formula; space group; method; formation energy referenced to the P-3m1 phases of YAgSe2 and YAgTe2 [meV per atom]
Ag1 Se1 Te1 Y1; #10; PBEsol; 15.21